Q: What does MACE-MPA-0 (machine-learned potential) give for MgZn₅S₄Se₂ (P3m1) ((0001) in-plane biaxial strain of +1%)?
A: The strain energy per atom is 1.644 meV per atom and the average in-plane stress (σ_xx + σ_yy)/2 (tensile > 0) is 1.184 GPa.

Task: estimate the rVV10 result for TeSe₂ (C2) (-3% [010] uniaxial strain, lateral dimensions fixed) (remark: doubtful: it relaxed to a cell whose proportions differ from the given one's by over 8%).
Answer: strain energy per atom 3.576 meV per atom and uniaxial tensile stress (negative in compression) -1.324 GPa